Simulation summary

- Ti3CrCN in Amm2: GGA-PBEsol net moment 0.06 μB/atom